a-SiO2 functionalized with OH at 4.1 groups/nm², C atom (in C6H16N, which has no bond to the surface; bonded to 2 H, N and C; one of 3 alike) of reacted NEt3 (turned into C6H16N (with H from the slab, with no bond to the surface)), at a coverage of 0.69/nm²
functional: PBEsol ΔSCF on r2SCAN+rVV10 geometries
remark: its lab check passed, but had no case like this; one small patch, and a learned potential made the glass; the surface is metastable, as it has a lower form; other products may be lower
C 1s core-level binding energy (CLBE, from the surface's pre-adsorption vacuum level, aligned to one measured peak): 291.74 eV